Calculated properties

At the EAM (force field) level, Fe3PtPdNi7 (space group Pmmm) shows a lowest ω_opt(Γ) (< 0 if imaginary) of 84.01 cm-1. At the r²SCAN level, TiZr2C2 (space group Immm) (on the lattice of HfZr2C2) shows a bulk modulus K of 127 GPa. At the HSE06 level, Ta4Nb2C3 (space group P3m1) shows a C33 of 531.4 GPa, a C44 of 139.6 GPa, a Hill-averaged Poisson ratio of 0.266, a longitudinal sound speed in the polycrystalline material of 6.090 km/s, a S-wave velocity of the polycrystalline material of 3.437 km/s and a Debye temperature (elastic) of 474.7 K. At the WC level, KIBr2 (space group P6_3/mmc) shows an atomic volume of 48.6 Å³ per atom.